First-principles data

hexagonal Ga1 N6 Sc5 (P-6m2) was studied in DFT (PBEsol), where its reciprocal of the direction-averaged inverse hole effective mass equals 0.306 m_0.

Within DFT (PBE), Al1 As1 (-2.4% uniaxial strain along [001]) is found to have a reciprocal of the direction-averaged inverse hole effective mass of 0.240 m_0, a strain-induced change in total energy of 3.017 meV atom⁻¹ and a longitudinal stress in uniaxial tension (+) or compression (−) of -1.645 GPa.

ScGe2SbSe5 (P3m1) was studied in LDA+SOC, where its reciprocal of the direction-averaged inverse hole effective mass equals 0.233 m_0.

monoclinic Al2 Ga1 In1 N4 (Pm) (+2.4% biaxial strain in the (010) plane, other dimensions held) was studied in DFT (PBEsol), where its reciprocal of the direction-averaged inverse hole effective mass equals 0.470 m_0, its strain-induced change in total energy equals 17.28 meV atom⁻¹ and its mean biaxial stress (tension positive) equals 9.451 GPa.

Within DFT (PBEsol), monoclinic Ge1 O8 Sn3 (C2/m) (-3% biaxial strain in the (001) plane) is found to have a reciprocal of the direction-averaged inverse hole effective mass of 2.843 m_0, a strain-induced change in total energy of 18.49 meV atom⁻¹ and a mean biaxial stress (tension positive) of -8.467 GPa.

β-SiBr4 (+1.5% biaxial strain in the (100) plane, other dimensions held) was studied in rev-vdW-DF2, where its reciprocal of the direction-averaged inverse hole effective mass equals 2.319 m_0, its strain-induced change in total energy equals 0.115 meV atom⁻¹ and its mean biaxial stress (tension positive) equals 0.254 GPa.

rhombohedral F6 Pt1 Zn1 (R-3) was studied in WC, where its reciprocal of the direction-averaged inverse hole effective mass equals 3.334 m_0.

Within DFT (PBEsol), K2LiVS4 (Fddd) is found to have a reciprocal of the direction-averaged inverse hole effective mass of 1.893 m_0.

Within DFT (PBE), M'-YTaO4 (P2/c) (at 5 GPa) is found to have a reciprocal of the direction-averaged inverse hole effective mass of 1.905 m_0.

rhombohedral Ag1 La1 Se1 Te1 (R3m) was studied in PBE+D3(BJ) (remark: doubtful: the cell's symmetry or starting geometry may have kept it from a lower structure), where its reciprocal of the direction-averaged inverse hole effective mass equals 0.614 m_0, its second-order elastic constant C11 equals 69.95 GPa, its second-order elastic constant C12 equals 47.40 GPa, its second-order elastic constant C13 equals 38.82 GPa and its second-order elastic constant C33 equals 47.61 GPa.

Within mBJ, cubic Al4 Cd1 O8 Zn1 (F-43m) is found to have a reciprocal of the direction-averaged inverse hole effective mass of 1.165 m_0.

rhombohedral F12 Li1 Na1 Sb2 (R-3m) was studied in DFT (PBE) (remark: doubtful), where its reciprocal of the direction-averaged inverse hole effective mass equals 4.529 m_0.